Computed values

At the r2SCAN meta-GGA level, a (100)-oriented O2Pb surface (space group I4/m) (t_film = 11.2 Å) shows a nearest-neighbor distance averaged over all atoms of 2.151 Å, a slab thickness between the outermost nuclei of 10.91 Å and a smallest interatomic separation of 2.108 Å.

According to r2SCAN meta-GGA, a (11-20)-oriented Al2C2Nb3Zr surface (space group P3m1) (t_film = 7.8 Å) has a nearest-neighbor distance averaged over all atoms of 2.284 Å, a slab thickness between the outermost nuclei of 6.625 Å and a smallest interatomic separation of 2.044 Å.

At the r2SCAN meta-GGA level, a (10-10)-oriented InLa3Ru surface (space group P63/mmc) (t_film = 13.0 Å) shows a nearest-neighbor distance averaged over all atoms of 2.931 Å, a slab thickness between the outermost nuclei of 11.24 Å and a smallest interatomic separation of 2.671 Å.

At the r2SCAN meta-GGA level, a (001)-oriented Lu2Pt surface (space group Pnma) (t_film = 12.7 Å) shows a nearest-neighbor distance averaged over all atoms of 2.743 Å, a slab thickness between the outermost nuclei of 11.38 Å and a smallest interatomic separation of 2.660 Å.

According to HSE06 hybrid DFT, the (100) surface of Cs2MgSnTe4 (space group I-42m) (13.6 Å film) has a nearest-neighbor distance averaged over all atoms of 3.021 Å, a slab thickness between the outermost nuclei of 12.21 Å and a smallest interatomic separation of 2.751 Å.

At the r2SCAN meta-GGA level, a (001)-oriented Mn3P surface (space group Cmcm) (t_film = 8.6 Å) (remark: not the ground state) shows a nearest-neighbor distance averaged over all atoms of 2.400 Å, a slab thickness between the outermost nuclei of 7.502 Å and a smallest interatomic separation of 2.309 Å.

According to DFT (PBEsol), a thin film exposing the (101) face of BiLu2O2 (thickness ≈ 7 Å, indices referred to the ordered cell, La substituted for the outermost Lu) has a nearest-neighbor distance averaged over all atoms of 2.400 Å, a vertical height h between the lowest and highest atoms of 6.014 Å and a nearest-neighbor distance between a substituted site and the rest of the film of 2.213 Å.

At the DFT (PBEsol) level, a (100)-oriented FeIr2Ni surface (space group I-4m2) (t_film = 7.3 Å) shows a nearest-neighbor distance averaged over all atoms of 2.511 Å, a slab thickness between the outermost nuclei of 5.471 Å and a smallest interatomic separation of 2.487 Å.

According to DFT (PBEsol), a thin film exposing the (010) face of Nb5Ni (approx. thickness: 13 Å, orientation: {110} (parent cubic basis), substitution: Ta for outermost Nb) has a nearest-neighbor distance averaged over all atoms of 2.675 Å, a vertical height h between the lowest and highest atoms of 10.99 Å and a nearest-neighbor distance between a substituted site and the rest of the film of 2.713 Å.

At the r2SCAN meta-GGA level, a (100)-oriented Fe5Ga surface (space group C2/m) (t_film = 6.9 Å) shows a nearest-neighbor distance averaged over all atoms of 2.386 Å, a slab thickness between the outermost nuclei of 5.650 Å and a smallest interatomic separation of 2.302 Å.

According to r2SCAN meta-GGA, a (110)-oriented GeIrMgRu surface (space group F-43m) (t_film = 4.3 Å) has a nearest-neighbor distance averaged over all atoms of 2.603 Å, a slab thickness between the outermost nuclei of 3.150 Å and a smallest interatomic separation of 2.546 Å.

According to HSE06 hybrid DFT, a (100)-oriented baddeleyite-type NOTa surface (t_film = 14.7 Å) has a nearest-neighbor distance averaged over all atoms of 1.991 Å, a slab thickness between the outermost nuclei of 13.98 Å and a smallest interatomic separation of 1.899 Å.